Task: estimate the PBEsol result for Pd substituting for Co in MoRu10Co (R-3) (1 in 4).
Answer: substitution energy 0.00 eV

Task: estimate the PBEsol+D3 result for I substituting for Br in vacancy-ordered double perovskite Cs2TeBr6 (Fm-3m) (1 in 24).
Answer: substitution energy 0.37 eV